At the r2SCAN meta-GGA level, neutral Zr on the In site in C3 In2 N3 Zr8 (P$\bar{3}$m1) (48-atom cell) shows an average outward relaxation of the first-neighbor shell around the defect of 0.006 Å and a maximum atomic displacement in the host lattice of 0.050 Å. At the r2SCAN+rVV10 level, a neutral missing Hf atom in Hf1 Pt1 Se2 Te2 (P$\bar{3}$m1) (24-atom cell) shows an average outward relaxation of the first-neighbor shell around the defect of -0.051 Å and a maximum atomic displacement in the host lattice of 0.054 Å.